First-principles data

Zr on Hf's site next to interstitial Li in monoclinic HfO2 (P21/c) (charge +1, atom: Zr with 7 O at 2.06 to 2.25 Å, part of the defect) was studied in PBEsol ΔSCF on r2SCAN geometries (remark: such values missed their lab check, which had only other elements), where its core-level Zr 3d binding-energy shift (relative to Zr on Hf's site at charge 0) equals 0.25 eV. Within r2SCAN ΔSCF, a pair made of a zirconium-on-gallium substitution and a native oxygen interstitial in β-Ga2O3 (C2/m, no. 12) (charge +1, on the Ga site with 6 O at 1.94 to 2.07 Å and the O site with 3 Ga at 1.84 to 1.94 Å, atom: Zr with 7 O at 2.04 to 2.21 Å, part of the defect) (remark: such values missed their lab check, which had only other elements) is found to have a core-level Zr 3d binding-energy shift (relative to Zr on Ga's site at charge +1) of -0.07 eV, an initial-state part of the Zr 3d shift (relative to Zr on Ga's site at charge +1) of -0.01 eV and a final-state (screening) part of the Zr 3d shift (relative to Zr on Ga's site at charge +1) of -0.06 eV. A pair made of a germanium-on-zirconium substitution and a nitrogen-on-oxygen substitution in m-ZrO2 (charge +3, on the O site with 3 Zr at 2.05 to 2.16 Å, atom: Zr with 6 O at 2.03 to 2.25 Å and 1 N at 2.50 Å, 2.3 Å from the defect) was studied in r2SCAN ΔSCF (remark: such values missed their lab check, which had only other elements), where its core-level Zr 3d binding-energy shift (relative to the perfect crystal) equals 0.56 eV, its initial-state part of the Zr 3d shift (relative to the perfect crystal) equals 0.63 eV and its final-state (screening) part of the Zr 3d shift (relative to the perfect crystal) equals -0.07 eV. Within PBEsol ΔSCF on HSE06 geometries, a Zr atom (bonded to 6 O at 2.04 to 2.26 Å; 2.3 Å from the defect's centre; 4.0 Å into the orthorhombic Hf0.5Zr0.5O2 from the interface) at an O vacancy (charge +2; 4.5 Å into the orthorhombic Hf0.5Zr0.5O2 from the interface) in a stack of orthorhombic Hf0.5Zr0.5O2(100) on amorphous SiO2 (remark: atoms' shifts narrowly missed their lab check; one small model of the interface; the alloy is an ordered stand-in) is found to have a core-level Zr 3d binding-energy shift (relative to the mean line inside the orthorhombic Hf0.5Zr0.5O2 without the defect) of 0.36 eV, an initial-state part of the Zr 3d shift (relative to the mean line inside the orthorhombic Hf0.5Zr0.5O2 without the defect) of 0.39 eV and a final-state (screening) part of the Zr 3d shift (relative to the mean line inside the orthorhombic Hf0.5Zr0.5O2 without the defect) of -0.03 eV.